TaAuAg(110) (space group P4/nmm, #129), t_film = 4.0 Å
functional: DFT-PBEsol
electronic density of states near the Fermi level (within about 0.2 eV): 0.639 states/eV per atom

Sr2Ir2Sn (space group C2/c, #15)
functional: HISS
electronic density of states near the Fermi level (within about 0.2 eV): 0.102 states/eV per atom

AuSn2Sb(11-20) (space group R-3m, #166), t_film = 4.2 Å
functional: DFT-HSE06
electronic density of states near the Fermi level (within about 0.2 eV): 0.400 states/eV per atom

Sr5CaZn4 (space group P4/mmm, #123)
functional: rev-vdW-DF2
electronic density of states near the Fermi level (within about 0.2 eV): 0.808 states/eV per atom

TaCrGe(10-10) (space group P-62m, #189), t_film = 5.8 Å
functional: DFT-HSE06
electronic density of states near the Fermi level (within about 0.2 eV): 0.376 states/eV per atom
spin polarization near the Fermi level: -53.80 %
largest single-site spin moment (m_max): 3.061 μB

Ba2ScO4 (space group I4/mmm, #139)
functional: r2SCAN+rVV10
electronic density of states near the Fermi level (within about 0.2 eV): 1.129 states/eV per atom

CaYSeS(11-20) (space group R3m, #160), t_film = 4.0 Å
functional: DFT-HSE06
electronic density of states near the Fermi level (within about 0.2 eV): 0.564 states/eV per atom

LaCo2Zn5(010) (space group Immm, #71), t_film = 3.6 Å
functional: DFT (LDA)
remark: doubtful
electronic density of states near the Fermi level (within about 0.2 eV): 0.663 states/eV per atom

Sc2BiSe (space group R3m, #160)
functional: DFT-HSE06
electronic density of states near the Fermi level (within about 0.2 eV): 0.438 states/eV per atom
⟨v_F⟩: 4.498 10⁵ m/s

CrPt5 (space group Cmmm), (010) surface, 11.7 Å film
functional: HISS
electronic density of states near the Fermi level (within about 0.2 eV): 0.410 states/eV per atom
spin polarization near the Fermi level: 5.17 %
largest single-site spin moment (m_max): 3.430 μB

LaTi2Rh2(100) (space group I4/mmm, #139), t_film = 4.3 Å
functional: DFT-HSE06
remark: doubtful
electronic density of states near the Fermi level (within about 0.2 eV): 0.859 states/eV per atom

BaAg2BiAs(100) (space group P4/nmm, #129), t_film = 7.0 Å
functional: DFT-HSE06
remark: doubtful
electronic density of states near the Fermi level (within about 0.2 eV): 0.383 states/eV per atom

Sc4IrCu2Al(10-10) (space group R-3m, #166), t_film = 5.3 Å
functional: DFT-PBEsol
electronic density of states near the Fermi level (within about 0.2 eV): 0.885 states/eV per atom

ZrPS(100) (space group P4/nmm, #129), t_film = 3.6 Å
functional: DFT-r2SCAN
electronic density of states near the Fermi level (within about 0.2 eV): 0.882 states/eV per atom

ZrPt2Si2 (space group P4/nmm, #129)
functional: DFT-r2SCAN
electronic density of states near the Fermi level (within about 0.2 eV): 0.382 states/eV per atom

LaAlSi2 (space group P-3m1), (11-20) surface, 6.2 Å film
functional: DFT-PBEsol
remark: doubtful
electronic density of states near the Fermi level (within about 0.2 eV): 0.303 states/eV per atom